DFT results

r²SCAN+U run on CaNi3(CO3)4 (R32), at 300 K finished: lattice thermal conductivity (c) = 3.8 W/(m K)
r2SCAN run on NaBaBO3 (C2/m), at 300 K finished: lattice thermal conductivity (a) = 2.2 W/(m K), lattice thermal conductivity (c) = 1.8 W/(m K)